According to PBEsol, Ba2F2ICl [P4mm] (remark: doubtful: the cell and its end members may not have kept one structure) has a mixing energy relative to BaFI and BaFCl in the P4/nmm structure of 22.48 meV/atom.